When a TiBi2AlO6(11-20) slab (R-3) (5.5 Å slab) is calculated with DFT-LDA (remark: doubtful: it includes the strain energy of another functional's geometry), the surface energy is 0.71 J/m².

We ran PET-OMat-S (machine-learned potential) on a TaNbC2(11-20) slab (P-6m2) (6.1 Å slab) and found that its surface energy is 2.27 J/m².